Calculated properties

crystal & space group & functional & result \\
\hline
CdGa4ON4 & R3m & r2SCANh & theoretical E$_g$ 1.41 eV \\
ZnN$_4$H$_8$Cl$_2$ & C2/m & r2SCAN+rVV10 & formation enthalpy -0.49 eV atom⁻¹ \\